First-principles data

Task: estimate the PET-OMat-S (machine-learned potential) result for SnPb3S8 (R-3, rhombohedral) (remark: doubtful: the cell and its end members may not have kept one structure).
Answer: PbS2–SnS2 mixing energy (Pa-3 endmembers as reference) 0.280 meV atom⁻¹

Task: estimate the DFT-PBEsol result for Sn3PbS8 (R-3) (remark: doubtful: the cell and its end members may not have kept one structure).
Answer: PbS2–SnS2 mixing energy (Pa-3 endmembers as reference) -0.959 meV atom⁻¹